Task: estimate the HSE result for cubic Ba2BiAsO6 in Fm-3m.
Answer: computed direct gap E_g,dir 3.959 eV and hole effective mass (harmonic mean over directions) 0.620 m₀

Task: estimate the PET-MAD-S 1.6 (machine-learned potential) result for cubic Cs2TiI6 in Fm-3m.
Answer: formation energy per atom -1.49 eV per atom

Q: What does r²SCAN give for monoclinic CsIBr in C2/m (C2/m order with 50% unlike pairs)?
A: The atomic volume is 51.9 A^3/atom.

Task: estimate the HSE result for monoclinic CdHgZn8Se6Te4 in C2.
Answer: formation energy per atom -0.69 eV per atom